DFT results

Hf3TiMo2C4N2 [C2] | MACE-MPA-0 (machine-learned potential) | mean atomic volume: 11.3 Å3/atom
Sr3AsSb [Pmmn] | HSEsol | calculated energy gap: 1.38 eV